DFT results

DFT (PBEsol) run on MnCo2Ge [Fm-3m], Li substituting for Co, 1 in 16 (remark: doubtful: the average over energy may be far from the value at the Fermi level itself, and can even change the other way) finished: spin polarisation in the vicinity of the Fermi level = 64.17 %
DFT (PBEsol) run on Rh4CoNi4 [I4/mmm], (100) surface, 7.6 Å film finished: spin polarisation in the vicinity of the Fermi level = -15.10 %